Simulation summary

TiBr₄ + CH₃SH → Ti(CH₃S)Br₃ + HBr (gas-phase protonolysis); ωB97X-D3(BJ); newly formed Ti–S bond distance in product 1 2.20 Å; Mayer's bond order for the new titanium-sulfur bond in the first-listed product 1.35; Hirshfeld stockholder charge on the first product's titanium atom 0.29 e; H-Br bond length in the second product (bond formed by the reaction) 1.42 Å; Mayer bond order of the second product's new hydrogen–bromine bond 0.99